## ditantalum silicide (space group I4/mcm), random distribution of silicon vacancies, 6.2 per 100 lattice sites, or 19% of the Si sites
GGA-PBEsol results
typical distance from Si to the nearest Si: 2.49 Å
typical distance from Si to the nearest Ta: 2.59 Å
typical distance from Ta to the nearest Ta: 2.77 Å

## FeCl2 (10-14) surface, reaction Fe(acac)* + Cl* + Hacac(g) → Fe(acac)2* + HCl(g) at a top Fe atom (originally bonded to 5 Cl), 1.50 nm² cell
rev-vdW-DF2//r2SCAN+rVV10 results
remark: not checked against measurements; its electronic state is in doubt
reaction energy of the ligand's uptake: 0.07 eV

## a bilayer of α-In2Se3 (fourfold side down) on α-In2Se3 (fourfold side up) sliding from AcBbA BcCaB to AcBbA CaAbC stacking, at -4% biaxial strain, sites lettered from the bottom, anions in capitals
optB86b-vdW results
remark: not checked against measurements
2D elastic constant C11 of one layer: 85.5 N/m
2D elastic constant C12 of one layer: 38.7 N/m

## α-cristobalite SiO2(101) with 4.9 single silanols per nm², surface O atom (bonded to H and Si, and to Hf of the adsorbate; level with the adsorbate-free surface's top heavy atom) beside the adsorbed product of the step Hf-O-H* + Zr(NMe2)4 → Hf-O-Zr(NMe2)3* + HNMe2 (earlier: HfCl4 binds at O-H and loses Cl as HCl, then H2O replaces the grafted group's Cl with OH, releasing HCl (three times)), coverage 0.61 per nm²
r2SCAN+rVV10 results
remark: the product may have lower forms
bond length O-H: 0.97 Å
bond length O-Si: 1.66 Å
bond length O-Hf (to the adsorbate): 2.30 Å